Calculated properties

r²SCAN run on diamond cubic Si (Fd-3m), interstitial H next to interstitial O, in its lowest form at each charge finished: transition level ε(+/-) measured from the VBM = 0.47 eV, dε(+1/-1)/dP, referenced to the VBM = -16 meV/GPa, pressure derivative of the (+1/-1) level depth below the conduction-band minimum = -1 meV/GPa